First-principles data

Task: estimate the r²SCAN result for CuRb4Si2O7 (#2).
Answer: E_above_hull 1 meV/atom, crystal binding energy relative to isolated atoms 4.83 eV per atom and crystallographic density D_x 3.68 g/cm^3